According to r2SCAN, the WTa₂TiP₄ (013) surface in Pmm2 has a surface energy of 2.19 J/m².